Calculated properties

formula; symmetry; case; functional; remark; ΔHf [eV per atom]
NbTi2N3; Pmmn; -; r²SCAN; -; -1.7
SnSiGe2; Pm; Pm order with 44% unlike pairs; GGA-PBE; -; 0.1
AlGa2PAs2; I-4m2; -; GGA-PBE; doubtful: it includes the strain energy of another functional's geometry; -0.4
Zr5TiN6; C2/m; -; PET-MAD-S 1.6 (machine-learned potential); -; -1.9
CdMg3Ge4O8; Pm; -; r²SCAN; doubtful: it includes the strain energy of another functional's geometry; -1.7
TiHfCN; R3m; -; LAK; doubtful: it includes the strain energy of another functional's geometry; -1.4
Zn5Se4Te; I-4m2; -; optB88-vdW; -; -0.7
GaAl3As4; Cm; Cm order with 46% unlike pairs; r²SCAN; doubtful: it includes the strain energy of another functional's geometry; -0.6
HfSiC2; P3m1; -; GGA-PBEsol; -; -0.1
MoWO6; P4/mmm; -; BLYP; doubtful: it includes the strain energy of another functional's geometry; -2.2
Sn4Ni3Ru; R3; -; RPBE; -; 0.0
WCu5; R-3c; -; r²SCAN; -; 0.4
WNbSi4; Amm2; -; GGA-PBEsol; -; -0.3
HfSi2C2Sn; P3m1; -; GGA-PBEsol; -; 0.4
W3Ta; Pm-3n; -; revPBE; -; 0.1
Zn3Se2Te; P-3m1; -; GGA-PBE; -; -0.3